Computed values

| crystal | space group | functional | result |
|---|---|---|---|
| SrCu4Si2 | I4/mcm | DFT-r2SCAN | average interband ε₂ between 800 and 2500 nm 17 |
| SrLaAl4 | F-43m, no. 216 | DFT-r2SCAN | imaginary dielectric function ε_2 (interband only) at 3 eV 13; imaginary dielectric function ε_2 (interband only) at 5 eV 7.2 |